Simulation summary

CsCl-type CsI
functional: r2SCANh
calculated largest Eg near the Fermi energy: 4.918 eV
calculated energy separation between the highest filled and lowest empty states: 4.918 eV
experiment: band gap 6.2 eV

GaSe, neutral selenium-site vacancy (V_Se) in a sheet, 36-atom simulation cell
functional: PBE+D3
calculated largest Eg near the Fermi energy: 0.844 eV
calculated energy separation between the highest filled and lowest empty states: 0.844 eV